{"compound": "Al(111) slab, initially bare, with Br surface coverage of 1.2 atoms per square nanometre", "system": "0.83 nm^2 surface supercell", "method": "r2SCAN+rVV10", "number of cleaved back bonds in the supercell": 0.0}
{"compound": "initially bare monoclinic HfO2(-111), after replacing 6.9 O per nm² by 2 F each", "system": "1.31 nm² cell", "method": "r2SCAN+rVV10", "number of cleaved back bonds in the supercell": 0.0}
{"compound": "β-Si3N4(0001) with 6.0 NH2 and 6.0 NH per nm², in which Cl has replaced 0.7 NH2 per nm²", "system": "1.50 nm^2 surface supercell", "method": "r2SCAN+rVV10", "number of cleaved back bonds in the supercell": 0.0}
{"compound": "rearranged OH-terminated amorphous InGaZnO4 with 0.9 OH/nm² replaced by Cl", "system": "1.16 nm^2 surface supercell", "method": "r2SCAN+rVV10", "remark": "one patch of a glass that a learned potential made", "number of cleaved back bonds in the supercell": 0.0}
{"compound": "partially I-substituted Si(100)-(2×1):H (one H per dimer atom, 6.8 H nm⁻² exchanged for I)", "system": "1.18 nm^2 surface supercell", "method": "r2SCAN+rVV10", "number of cleaved back bonds in the supercell": 0.0}
{"compound": "rearranged, initially bare β-Ga2O3(010) with 0.7 O/nm² each replaced by 2 Cl", "system": "1.37 nm^2 surface supercell", "method": "r2SCAN+rVV10", "remark": "a rebuilt layer, which a real surface needn't reach", "number of cleaved back bonds in the supercell": 5}
{"compound": "hydroxylated wz-ZnO(0001) with a bridging OH density of 5.6 nm⁻², after HCl adsorption to 1.8 nm⁻²", "system": "1.08 nm^2 surface supercell", "method": "r2SCAN+rVV10", "remark": "a rebuilt layer, which a real surface needn't reach; the polar slab has an unscreened field", "number of cleaved back bonds in the supercell": 6}
{"compound": "Cl adsorbed on clean InP(110), coverage 12.2 nm⁻²", "system": "1.47 nm^2 surface supercell", "method": "r2SCAN+rVV10", "remark": "a rebuilt layer, which a real surface needn't reach", "number of cleaved back bonds in the supercell": 16}
{"compound": "monolayer MoS2 with 11.5 S atoms per nm² each replaced by 2 O", "system": "1.40 nm^2 surface supercell", "method": "r2SCAN+rVV10", "remark": "a rebuilt layer, which a real surface needn't reach", "number of cleaved back bonds in the supercell": 24}
{"compound": "initially bare cubic TaN(100) after substitution of 1.3 N per nm², each by 3 Cl", "system": "0.77 nm^2 surface supercell", "method": "r2SCAN+rVV10", "remark": "r2SCAN+rVV10's magnetism here may be an artefact; the starting surface has a lower form", "number of cleaved back bonds in the supercell": 0.0}
{"compound": "Cu(111) slab, initially bare, with Cl surface coverage of 9.1 atoms per square nanometre", "system": "0.66 nm^2 surface supercell", "method": "r2SCAN+rVV10", "number of cleaved back bonds in the supercell": 0.0}
{"compound": "anatase TiO2 (001), hydroxylated with 4.7 terminal OH per nm², at a HCl coverage of 1.6 per nm²", "system": "1.28 nm^2 surface supercell", "method": "r2SCAN+rVV10", "number of cleaved back bonds in the supercell": 0.0}
{"compound": "Cl adsorbed on clean TiN(100), coverage 16.8 nm⁻²", "system": "0.71 nm^2 surface supercell", "method": "r2SCAN+rVV10", "remark": "a rebuilt layer, which a real surface needn't reach; the slab may be too thin", "number of cleaved back bonds in the supercell": 10}
{"compound": "Ru(10-10) slab, initially bare, with O surface coverage of 26.2 atoms per square nanometre", "system": "0.92 nm^2 surface supercell", "method": "r2SCAN+rVV10", "remark": "a rebuilt layer, which a real surface needn't reach; r2SCAN+rVV10's magnetism here may be an artefact", "number of cleaved back bonds in the supercell": 44}
{"compound": "Pt(111) slab, initially bare, with O surface coverage of 3.7 atoms per square nanometre", "system": "0.80 nm^2 surface supercell", "method": "r2SCAN+rVV10", "remark": "r2SCAN+rVV10's magnetism here may be an artefact", "number of cleaved back bonds in the supercell": 0.0}
{"compound": "Si0.5Ge0.5(100)-(2×1), each dimer atom carrying one H, after 3.3 HF per nm² have adsorbed", "system": "1.23 nm^2 surface supercell", "method": "r2SCAN+rVV10", "remark": "a rebuilt layer, which a real surface needn't reach; one random arrangement of the alloy", "number of cleaved back bonds in the supercell": 5}